4H-SiC, F_C-Si_C complex, 4H, q = 0, S = 1/2, C(k)–C(k) sites, approx. C1 symmetry
functional: PBEsol on HSE06 geometries
integrated spin density summed over all C sites: 0.29 electrons
integrated spin density summed over all F sites: 0.05 electrons
integrated spin density summed over all Si sites: 0.66 electrons